Simulation summary

We ran HSE06@PBE on a (11-20) slab of CuPt-ordered AlGaAs2 [R3m] (4.0 Å thick) and found that its calculated smallest direct gap is 2.556 eV.
When an isolated sheet of MoWSe2Te2 [Pm] (2L) is calculated with PBE0@PBE, the calculated smallest direct gap is 2.247 eV.